Calculated properties

Crystal; Symmetry; Case; Theory; Result
Mg2Zn3O5; Imm2; -1.5% uniaxial strain along [100]; DFT-PBEsol; "d_max from O to its first coordination shell 1.979 Å; mean transverse strain ε_trans 0.546 %"
GeSiN2O; Cc; +1.5% biaxial strain in the (001) plane; DFT-PBE; "d_max from O to its first coordination shell 1.790 Å; strain along the (001) plane normal -0.365 %"
monoclinic titanium monoxide; -; -1% (001) biaxial strain; DFT-r2SCAN; "d_max from O to its first coordination shell 2.149 Å; strain along the (001) plane normal 0.701 %"
CuMnO₂; P1̄; at 3 GPa; DFT-r2SCAN; "d_max from O to its first coordination shell 1.932 Å; volumetric change -2.483 %"